When the reaction Ru(CH2CHCHCH2)(CO)3* → Ru(CH2CHCHCH2)(CO)2* + CO* on Ru(0001) is calculated with harmonic transition-state theory on optB88-vdW//rev-vdW-DF2 (remark: the same calculation in rev-vdW-DF2 missed its lab check on barriers; a ligand is bound by another atom than usual), the log10 of the forward rate constant in s⁻¹ (200 °C) is 6.7, the log10 of the forward rate constant in s⁻¹ (300 °C) is 8.0 and the log10 of the forward rate constant in s⁻¹ (400 °C) is 8.9.
When rutile TiO<sub>2</sub> with 1 Ti replaced by P and 1 O by N in a supercell of 16 formula units (lowest-energy configuration found, relaxed at zero stress, space group Cm, ideal rutile axes a ≤ b, single domain, clamped, 0 K) is calculated with GGA-PBEsol (remark: the same calculation in r2SCAN+rVV10 missed its lab check; the rutile cell is partly reconstructed; the rutile cell can't hold a distortion that may lower it; the cell is polar, so this may be a frozen ferroelectric's response; undoped rutile TiO2 comes out much too soft), the permittivity between fields of ±1 MV/cm (along c) is 175, the polarization induced by 1 MV/cm (along c) is 15.36 μC/cm² and the energy density stored at 1 MV/cm (along c) is 7.24 J/cm³.
When the reaction of SiH<sub>2</sub>Cl<sub>2</sub> with CH<sub>3</sub>SH to form SiH<sub>2</sub>ClSCH<sub>3</sub> and HCl in the gas phase is calculated with transition-state theory with Eckart tunneling on ωB97M-V//ωB97X-D3(BJ) (remark: this method missed its lab check on rates; part of the path wasn't followed, so the barrier may be higher), the log10 of the rate constant in cm³ molecule⁻¹ s⁻¹ (100 °C, high-pressure limit) is -28.3, the log10 of the rate constant in cm³ molecule⁻¹ s⁻¹ (200 °C, high-pressure limit) is -25.3, the log10 of the rate constant in cm³ molecule⁻¹ s⁻¹ (300 °C, high-pressure limit) is -23.3 and the log10 of the rate constant in cm³ molecule⁻¹ s⁻¹ (400 °C, high-pressure limit) is -21.9.
When an O atom (bonded to 2 In and 1 Ga; 3.26 Å from the defect) at an O vacancy holding one H (charge -1; as H on metal; the missing O was bonded to 1 In and 2 Ga; nearest metals In at 1.5 Å, Ga at 2.1 Å, Ga at 2.1 Å, In at 3.2 Å and Ga at 3.4 Å) in amorphous In-Ga oxide (In:Ga = 2:1) is calculated with r²SCAN (remark: such values missed their lab check; a learned potential made the glass; the structure isn't a minimum in HSE06; it may ionize in a larger cell; metals trap two of the electrons, and in HSE06 such forms are almost never as stable as charge +1), the quadrupole coupling C_Q of ¹⁷O is 5.19 MHz and the field-gradient asymmetry η is 0.05.
We ran r2SCAN on HSE06 geometries on the Y–Y complex (Y<sub>Al</sub>–Y<sub>Al</sub>) in corundum (Al<sub>2</sub>O<sub>3</sub>) (charge -1, spin 1/2, about C1 symmetry, nucleus: Al with 6 O at 1.81 to 1.99 Å, 4.73 Å from the atom with the most spin) (remark: the isotropic part lacks core polarization) and found that its isotropic ²⁷Al hyperfine coupling a is 48.6 MHz and its axial ²⁷Al hyperfine coupling b (A∥ = a + 2b) is 1.48 MHz.
When an antiparallel bilayer of H-WTe2 on PtS2 in AbC AcA stacking (site order bottom to top, uppercase = anion, coherently strained layers) is calculated with rev-vdW-DF2 (remark: not checked against measurements), the valence band maximum relative to the vacuum above is -4.921 eV and the conduction band minimum relative to the vacuum above is -4.247 eV.
We ran LDA on r2SCAN+rVV10 geometries on a shorted metal-ferroelectric-metal structure of Pca2_1 HfO<sub>2</sub>(001) with Mo(110) as top and bottom electrodes (8 cation planes thick, bcc Mo strained to fit the film, abrupt single-domain model, polarization counted from cubic fluorite, with 1 O removed for each outermost cation at its top interface, polarized away from the top interface) (remark: not checked against measurements; an energy is sensitive to the k-mesh; includes any change in the interface's reconstruction) and found that its energy change from the stoichiometric interface (relative to O2 at 0 K, uncorrected) is 4.75 eV per O removed.
When the CH<sub>3</sub>/monoclinic ZrO<sub>2</sub>(-111) adsorption system, bare surface (associative (non-dissociative) adsorption at 0.75 nm⁻²) is calculated with RPBE-D3//r2SCAN+rVV10 (remark: not checked against measurements), the adsorption energy (negative if bound) is -0.42 eV.
When the elementary step SiBrN(CH<sub>3</sub>)<sub>2</sub>* → N(CH<sub>3</sub>)<sub>2</sub>* + SiBr* over silicon-terminated ZrSi<sub>2</sub>(021) indexed with c < a < b is calculated with r2SCAN+rVV10//rev-vdW-DF2 (remark: not checked against measurements), the reaction energy (each species adsorbed separately) is -0.78 eV.
We ran r2SCAN+rVV10//rev-vdW-DF2 on dissociation of adsorbed Si<sub>3</sub>H<sub>8</sub> into SiH<sub>3</sub>SiH<sub>2</sub>SiH<sub>2</sub>* and H* on Si-terminated MoSi<sub>2</sub>(112) (tetragonal phase) bearing 4.0 N(CH<sub>3</sub>)<sub>2</sub> per nm² (cell cross-section 1.24 nm^2) (remark: the same calculation in rev-vdW-DF2 missed its lab check on clean surfaces' barriers) and found that its activation barrier from the adsorbed reactant is 0.83 eV, its reverse activation barrier from the separately adsorbed products is 1.33 eV and its energy of the transition state relative to the gas-phase reactant is 0.35 eV.
We ran harmonic transition-state theory on optB88-vdW//rev-vdW-DF2 on the reaction Ni(dmap)2* → Ni(CH3N(CH3)CH2C(CH3)O)(dmap)* + H* on Al-terminated NiAl(100) (dmap: 1-dimethylamino-2-propoxide) (remark: the same calculation in rev-vdW-DF2 missed its lab check on barriers; close to its periodic image, so may depend on the cell's size; the barrier may be too low, as DFT didn't follow the whole path) and found that its log10 of the backward rate constant in s⁻¹ (300 °C, per site at unit coverages) is 3.5.
We ran rev-vdW-DF2 on the splitting of surface-bound CH<sub>3</sub>N(CH<sub>2</sub>)CHC(CH<sub>2</sub>)O into surface-bound CH<sub>3</sub>N(CH)CHC(CH<sub>2</sub>)O and one hydrogen adatom on the nickel/silicon-terminated (010) face of NiSi (b the shortest axis, c the longest) (remark: not checked against measurements) and found that its reaction energy (each species adsorbed separately) is 0.36 eV.
We ran HSE06 band edges on the r2SCAN+rVV10 line-up on a wurtzite-type Al<sub>0.67</sub>Sc<sub>0.33</sub>N(0001) capacitor with Ti-terminated TiN(111) electrodes at zero bias (8 cation planes thick, ordered alloy with zigzag chains of the rarer cation, rock-salt TiN strained to fit the film, single domain, with Si in place of all the outermost cations at its top interface, polarized toward the top interface) (remark: this method missed its lab check; the electrode is strained by up to 5.6%) and found that its electron barrier (interface that the polarization points away from) is 0.99 eV, its electron barrier (interface that the polarization points toward) is 2.24 eV, its hole barrier (interface that the polarization points away from) is 3.23 eV and its hole barrier (interface that the polarization points toward) is 1.98 eV.
We ran r²SCAN on InGaZnO<sub>4</sub>:Sc (R3m) at a doping concentration of 7.7×10²⁰ cm⁻³ (6.25% of Ga replaced) (Ga and Zn ordered into distinct layers, neutral dopants in a periodic supercell, r2SCAN lattice constants of the pristine crystal) (remark: not checked against measurements) and found that its mean linear lattice strain if the cell were freed is 0.157 %, its lattice strain along c if the cell were freed is 0.189 %, its lattice strain perpendicular to c if the cell were freed is 0.141 %, its linear lattice strain per dopant density is 2.05 Å³ and its theoretical change in the band gap from the dopants' lattice strain alone is -0.019 eV.
We ran r²SCAN on the B–Mn complex (B<sub>Ga</sub>–Mn<sub>Ga</sub>) in wurtzite GaN (charge -1, C1 symmetry, local vibrational mode: the 2nd highest of 7) (remark: may lie within the host's longitudinal optical band) and found that its share of the mode's kinetic energy (on the defect's B) is 0.28, its share of the mode's kinetic energy (on an N 1.58 Å from the defect's B) is 0.18, its share of the mode's kinetic energy (on an N 1.66 Å from the defect's B) is 0.13, its share of the mode's kinetic energy (on a nearby N) is 0.08, its share of the mode's kinetic energy (on an N 1.69 Å from the defect's B) is 0.05 and its share of the mode's kinetic energy (on an N 1.71 Å from the defect's B) is 0.05.
When C<sub>2</sub>H<sub>6</sub>* → 2 CH<sub>3</sub>* on W(110) is calculated with r2SCAN+rVV10//rev-vdW-DF2 (remark: not checked against measurements), the reaction energy (each species adsorbed separately) is -1.31 eV.
When the tetragonal (P42/nmc) phase of Hf<sub>0.5</sub>Zr<sub>0.5</sub>O<sub>2</sub> doped with Ba on 3.12% of cation sites, with 1.56% of the O sites vacant for charge compensation (epitaxially strained to the (111) plane of the polar phase at -1% biaxial strain, in its own lowest-energy orientation, single Zr<sub>16</sub>Hf<sub>15</sub>BaO<sub>63</sub> SQS) is calculated with GGA-PBEsol (remark: the same calculation in r2SCAN+rVV10 missed its lab check; the tetragonal cell is distorted, and is tetragonal only on average), the energy relative to the polar Pca21 film is 28.3 meV per formula unit.
We ran r2SCAN+rVV10 on the reaction Si-Si + CH3OH → Si-OCH3 + H-Si of one molecule with one Si-Si bond in hydrogenated amorphous silicon, with 10% H (modelled as H12Si108) (at one 2.47 Å bond picked for a low transition state, with the attacked Si bonded to 4 Si, and the leaving Si to 4 Si at angles of 102°, 104° and 135° to the bond, before the molecule comes) (remark: a learned potential made the glass) and found that its Bader charge of the attacked Si is 0.05 e and its Bader charge of the leaving Si is 0.11 e.
When one impact of a neutral 25 eV Xe atom on Si(100)-(2×1):H with one H per dimer Si atom (normal-incidence trajectory, lateral offset 1.92 Å from Si (1.2 Å below top) and 0.14 Å from Si (2.5 Å below top), T = 0 K) is calculated with PBEsol on r2SCAN geometries (remark: not checked against measurements; not converged with the k-mesh; one trajectory, not a mean), the lasting energy change (of the relaxed slab holding the Xe and whatever left it, at rest, over the untouched slab and the free projectile) is 10.65 eV.
When Zn-site Y in MgZnSe<sub>2</sub> (P-4m2, tetragonal) (ordered phase of the alloy) is calculated with r2SCAN+rVV10 with HSE06 band edges + a hydrogenic model with r2SCAN's band mass (remark: the host's gap may be too narrow; this method missed its lab check), the transition level above valence band (+1/0) is 2.90 eV and the transition level below conduction band (+1/0) is 0.04 eV.
We ran r²SCAN on Ti substitution for Al at the coincidence-lattice interface between IrAl(110) and O-terminated α-quartz SiO<sub>2</sub>(0001) (substitution at the most compressed Al site, coverage one solute per 1.27 nm², 10 and 6 surface cells matched, relative rotation 0°, SiO<sub>2</sub> strained 1.4% and -0.6%) (remark: not checked against measurements; an idealized interface, with no sites tried inside the SiO2; the partner has distorted; the host has moments that may be an artifact) and found that its segregation energy from a substitutional site in bulk IrAl (negative if bound) is -1.14 eV.
We ran harmonic transition-state theory on rev-vdW-DF2 on the reaction Ir(C2H4)2(acac)* → Ir(CH3C(O)CC(CH3)O)(C2H4)2* + H* on Ir(211) precovered with 4.4 Al per nm² (1.82 nm² cell, acac: acetylacetonate) (remark: this method missed its lab check on clean surfaces' barriers; the barrier may be far too high, as the path may not begin at the reactant's lowest pose; may be too fast, as any rise to the separated fragments isn't counted) and found that its log10 of the reaction probability per collision from the gas (300 °C) is 0.0.
When the etch step (*N)3Si(OH) + H2O(g) → (*N)2Si(OH)2 + *NH (H2O breaking the Si-N back bond) on amorphous Si3N4 with 4.3 NH2 and 4.3 NH per nm² (at the Si that starts bonded to O at 1.65, N at 1.73, N at 1.78 and N at 1.79 Å, whose 1.79 Å bond breaks, 1.16 nm² cell) is calculated with r2SCAN+rVV10 (remark: its edge-sharing tetrahedra may be unusually reactive; one patch of a glass that a learned potential made; one site of one small amorphous model; the surface is metastable, as it has a lower form), the theoretical gap of the thin slab with its surface states (with the products adsorbed) is 3.73 eV.
When the [11-2]-oriented open step edge on the (111) face of NiSi<sub>2</sub> (fluorite-type, stepped (597) surface, no reconstruction, full Si-Ni-Si terrace termination, terrace width = 13.3 Å, step height = 1 layer, minimum-energy edge (PBEsol, mid-range μ), CN_min = 5 (Si), stoichiometric) is calculated with r2SCAN+rVV10 on rescaled PBEsol geometries (remark: such dipoles came out smaller than the few measured ones), the step dipole moment per period (positive if it lowers the work function) is -0.453 D.
When Ni/Cu(100) (single adatom, 3% biaxial compression) is calculated with transition-state theory on RPBE with r2SCAN+rVV10's prefactor (remark: not checked against measurements; the prefactor is assumed, and may be tenfold off), the rate per path of exchange with a surface atom (25 °C) is 0.015 s⁻¹, the rate per path of exchange with a surface atom (100 °C) is 11 s⁻¹, the rate per path of exchange with a surface atom (250 °C) is 22000 s⁻¹ and the rate per path of exchange with a surface atom (400 °C) is 1.5e+06 s⁻¹.
We ran ωB97M-V//r2SCAN+rVV10 on the ligand transfer O* + CF4 → O-CF3* + F*, which hands F to a top Y atom (originally bonded to 5 O) on bare bixbyite Y2O3(111) (1.94 nm² cell) (remark: not checked against measurements) and found that its adsorption energy before reaction (negative if bound) is -0.40 eV.
We ran HSE on a Si-site vacancy close to the interface of a HfO<sub>2</sub>/SiO<sub>2</sub> bilayer on Si(110) (on the Si side, 6.5 Å from interface 1 (SiO<sub>2</sub> on the top (110) face of Si), site with 4 Si nearest neighbors) (remark: one site in one model; a nearby site is lower; a lower state of another sort isn't counted; a broken-symmetry spin state; this method missed its lab check) and found that its transition level above valence band of Si (+1/0) is 0.16 eV, its transition level below conduction band of Si (+1/0) is 0.97 eV, its transition level above valence band of amorphous SiO2 (+1/0) is 3.71 eV, its transition level below conduction band of amorphous SiO2 (+1/0) is 3.76 eV, its transition level above valence band of amorphous HfO2 (+1/0) is 3.03 eV and its transition level below conduction band of amorphous HfO2 (+1/0) is 2.53 eV.
When Ga on As's site near the interface of pseudomorphic In0.5Ga0.5As on InP(001) (6.7 Å into the In0.5Ga0.5As from interface 1, at a site bonded to 2 Ga + 2 In) is calculated with HSE (remark: one site in one model; this method missed its lab check), the vertical level above valence band of In0.5Ga0.5As (charge 0 to -1) is 0.72 eV, the relaxation energy after the vertical transition (charge 0 to -1) is 0.26 eV, the vertical level above valence band of In0.5Ga0.5As (charge -1 to 0) is 0.23 eV, the relaxation energy after the vertical transition (charge -1 to 0) is 0.22 eV and the mass-weighted displacement ΔQ between the charge states (0/-1) is 5.4 amu^½ Å.
When CH3NC(CH3)O adsorbed on Co(0001) is calculated with optB88-vdW//rev-vdW-DF2 (remark: the same calculation in rev-vdW-DF2 missed its lab check), the formation energy (against CH4(g), NH3(g), H2O(g) and H2(g)) is 2.06 eV.
When gaseous AlMe2(hmds) (name: (bis(trimethylsilyl)amido)dimethylaluminium) is calculated with binary-encounter-Bethe (BEB) theory on G0W0 levels//ωB97X-D3(BJ) (remark: not checked against measurements), the electron-impact ionization rate coefficient (Maxwellian electrons, kT = 2 eV) is 9e-16 m³/s, the electron-impact ionization rate coefficient (Maxwellian electrons, kT = 3 eV) is 7.6e-15 m³/s, the electron-impact ionization rate coefficient (Maxwellian electrons, kT = 5 eV) is 5.2e-14 m³/s and the electron-impact ionization rate coefficient (Maxwellian electrons, kT = 10 eV) is 2.7e-13 m³/s.
We ran r²SCAN on an In atom (neighbours O at 2.06, 2.09, 2.21, 2.36 and 2.41 Å; H at 1.86 Å; nearest metal Zn at 3.11 Å; 1.86 Å from the defect) at interstitial H (charge -1; as H on metal; nearest metals In at 1.9 Å, In at 2.5 Å, In at 2.5 Å, Zn at 2.5 Å and Ga at 2.7 Å) in amorphous In-Ga-Zn oxide (In:Ga:Zn = 2:1:3) (remark: not checked against measurements; a learned potential made the glass; usually not the lowest form at this charge; without the cell's charged background, about 0.2 eV higher per unit of positive charge; with the core hole its sign may differ) and found that its initial-state In 1s binding-energy shift (relative to its element's mean in the defect-free film) is -0.07 eV and its initial-state In 1s binding-energy shift (relative to the same atom without the defect) is -0.38 eV.
When Al-W co-doped m-HfO<sub>2</sub> (P21/c), 6.25 cat% Al and 3.12 cat% W (fully relaxed, single Hf<sub>29</sub>Al<sub>2</sub>WO<sub>64</sub> SQS) is calculated with r²SCAN (remark: not checked against measurements), the shortest edge of the pseudocubic cell is 5.091 Å, the middle edge of the pseudocubic cell is 5.127 Å and the longest edge of the pseudocubic cell is 5.309 Å.